SiO2 layer on Si0.75Ge0.25(110) strained to match silicon in-plane, Si dangling bond (backed by three Si, a centre of the Pb family) with added O near the interface, distance from interface 2 into the Si0.75Ge0.25: 0.8 Å by DFT-HSE06 (remark: one site in one model; the passivant also bonds to other atoms; the defect moves or rebonds away from this site; this method missed its lab check) → Fermi contact coupling of 29Si at the atom carrying the most spin, charge state 0 -434.5 MHz
Si_C substitutional defect near the SiO2-on-4H-SiC polar-face interfaces (model 3), 0.5 Å inside 4H-SiC from interface 2, where its C face (000-1) meets SiO2, site bonded to 4 Si by DFT-HSE06 (remark: one site in one model; this method missed its lab check) → Fermi contact coupling of 29Si at the atom carrying the most spin, charge state +1 -6.5 MHz